With DFT (PBEsol), we obtain for rhombohedral ordered Mg0.5Zn0.5Al2O4 [R3m] a c33 of 373.7 GPa, a c44 of 90.91 GPa, a Poisson's ratio from the Hill-averaged bulk and shear moduli of 0.271, a longitudinal wave velocity of the polycrystalline aggregate of 9.104 km/s, a transverse sound velocity v_t of the polycrystalline aggregate of 5.103 km/s and an elastic Debye temperature θ_D of 800.5 K.

With DFT (PBEsol), we obtain for hexagonal GeLiSb [P6_3mc] a c33 of 22.17 GPa, a c44 of 14.39 GPa, a Poisson's ratio from the Hill-averaged bulk and shear moduli of 0.272, a longitudinal wave velocity of the polycrystalline aggregate of 3.159 km/s, a transverse sound velocity v_t of the polycrystalline aggregate of 1.768 km/s and an elastic Debye temperature θ_D of 205.9 K.

Calculations on tetragonal BCLa4Pd2Zn2 [I4/mmm] with r2SCAN meta-GGA yield a c33 of 187.9 GPa, a c44 of 17.17 GPa, a Poisson's ratio from the Hill-averaged bulk and shear moduli of 0.334, a longitudinal wave velocity of the polycrystalline aggregate of 4.098 km/s, a transverse sound velocity v_t of the polycrystalline aggregate of 2.047 km/s and an elastic Debye temperature θ_D of 239.2 K.

Calculations on Pb3Si2 [R-3m] with DFT (PBEsol) yield a c33 of 78.40 GPa, a c44 of 16.28 GPa, a Poisson's ratio from the Hill-averaged bulk and shear moduli of 0.296, a longitudinal wave velocity of the polycrystalline aggregate of 3.086 km/s, a transverse sound velocity v_t of the polycrystalline aggregate of 1.661 km/s and an elastic Debye temperature θ_D of 174.4 K.

Calculations on tetragonal AuH3Rb [I4/mmm] with optPBE-vdW yield a c33 of 32.58 GPa, a c44 of 9.70 GPa, a frequency of the highest optical mode at Γ in the computed cell of 1895 cm^-1, a Poisson's ratio from the Hill-averaged bulk and shear moduli of 0.236, a longitudinal wave velocity of the polycrystalline aggregate of 2.269 km/s and a transverse sound velocity v_t of the polycrystalline aggregate of 1.333 km/s.

Calculations on rhombohedral AlAsHgSe [R3m] with DFT (PBEsol) yield a c33 of 118.2 GPa, a c44 of 22.96 GPa, a Poisson's ratio from the Hill-averaged bulk and shear moduli of 0.317, a longitudinal wave velocity of the polycrystalline aggregate of 3.895 km/s, a transverse sound velocity v_t of the polycrystalline aggregate of 2.015 km/s and an elastic Debye temperature θ_D of 228.4 K.

With DFT (PBEsol), we obtain for Ba2TiS2Te2 [I4/mmm] a c33 of 82.46 GPa, a c44 of 9.63 GPa, a Poisson's ratio from the Hill-averaged bulk and shear moduli of 0.311, a longitudinal wave velocity of the polycrystalline aggregate of 3.818 km/s, a transverse sound velocity v_t of the polycrystalline aggregate of 1.998 km/s and an elastic Debye temperature θ_D of 218.5 K.

Calculations on LaMo2Ga2C [P4/mmm] with DFT (PBEsol) yield a c33 of 223.0 GPa, a c44 of 91.23 GPa, a Poisson's ratio from the Hill-averaged bulk and shear moduli of 0.241, a longitudinal wave velocity of the polycrystalline aggregate of 6.044 km/s, a transverse sound velocity v_t of the polycrystalline aggregate of 3.532 km/s and an elastic Debye temperature θ_D of 454.8 K.

Calculations on tetragonal AuCa2NSr [P4/mmm] with DFT (PBEsol) yield a c33 of 96.07 GPa, a c44 of 23.56 GPa, a polarization-averaged intraband plasma energy of 3.232 eV, a basal-plane Drude plasma energy ħω_p of 3.244 eV, a c-axis unscreened plasma energy of 3.207 eV and a (ρλ)_avg over directions of 23.02 10⁻¹⁶ Ω m².

With DFT (PBEsol), we obtain for trigonal Au2LaMgZn2 [P-3m1] a c33 of 106.6 GPa, a c44 of 6.37 GPa, a polarization-averaged intraband plasma energy of 4.705 eV, a basal-plane Drude plasma energy ħω_p of 4.999 eV, a c-axis unscreened plasma energy of 4.053 eV and a (ρλ)_avg over directions of 13.18 10⁻¹⁶ Ω m².

With DFT (PBEsol), we obtain for Mo4SnPN2 [P-6m2] a c33 of 309.6 GPa, a c44 of 71.38 GPa, a Poisson's ratio from the Hill-averaged bulk and shear moduli of 0.355, a longitudinal wave velocity of the polycrystalline aggregate of 5.828 km/s, a transverse sound velocity v_t of the polycrystalline aggregate of 2.765 km/s and an elastic Debye temperature θ_D of 387.4 K.

Calculations on tetragonal AlBGa2N4 [P-42m] with DFT-LDA yield a c33 of 354.4 GPa, a c44 of 189.9 GPa, a Poisson's ratio from the Hill-averaged bulk and shear moduli of 0.260, an empirically estimated Vickers hardness of 21.36 GPa, a longitudinal wave velocity of the polycrystalline aggregate of 9.274 km/s and a transverse sound velocity v_t of the polycrystalline aggregate of 5.283 km/s.

With HSE06 hybrid DFT, we obtain for SrIr3B2 [P6/mmm] a c33 of 513.9 GPa, a c44 of 137.2 GPa, a Poisson's ratio from the Hill-averaged bulk and shear moduli of 0.244, a longitudinal wave velocity of the polycrystalline aggregate of 5.594 km/s, a transverse sound velocity v_t of the polycrystalline aggregate of 3.253 km/s and an elastic Debye temperature θ_D of 450.9 K.

With DFT (PBEsol), we obtain for tetragonal B2Ti2V [P4/mbm] a c33 of 368.1 GPa, a c44 of 173.6 GPa, a Poisson's ratio from the Hill-averaged bulk and shear moduli of 0.206, a longitudinal wave velocity of the polycrystalline aggregate of 9.084 km/s, a transverse sound velocity v_t of the polycrystalline aggregate of 5.525 km/s and an elastic Debye temperature θ_D of 821.1 K.

Calculations on tetragonal N3Sc2Ti [I4/mmm] with HSE06 hybrid DFT yield a c33 of 478.9 GPa, a c44 of 196.0 GPa, a Poisson's ratio from the Hill-averaged bulk and shear moduli of 0.194, a longitudinal wave velocity of the polycrystalline aggregate of 10.15 km/s, a transverse sound velocity v_t of the polycrystalline aggregate of 6.256 km/s and an elastic Debye temperature θ_D of 937.1 K.

Calculations on hexagonal Cu2Sc3Sn3 [P-62m] with DFT (PBEsol) yield a c33 of 102.2 GPa, a c44 of 69.79 GPa, a Poisson's ratio from the Hill-averaged bulk and shear moduli of 0.243, a longitudinal wave velocity of the polycrystalline aggregate of 4.619 km/s, a transverse sound velocity v_t of the polycrystalline aggregate of 2.691 km/s and an elastic Debye temperature θ_D of 330.7 K.